Computed values

Crystal	Space group	Case	Functional	Density of states N(E) averaged over approximately E_F ± 0.2 eV [states/eV per atom]	Mean carrier speed at the Fermi energy [10⁵ m/s]	Unscreened plasma energy averaged over polarisation directions [eV]	in-plane Drude plasma frequency [eV]	Drude plasma energy ħω_p along the c axis [eV]	(ρλ)_avg over directions [10⁻¹⁶ Ω m²]
LiPt2Ru	P4/mmm, #123	in the RuPt2Au lattice	r2SCAN meta-GGA	0.855	4.272	6.104	7.131	3.176	7.359